Computed values

crystal; space group; method; mean As–neighbor distance (6 nearest neighbors) [Å]; mean P–neighbor distance (6 nearest neighbors) [Å]
Nb2AsP3; Cm; PBEsol; 2.622; 2.620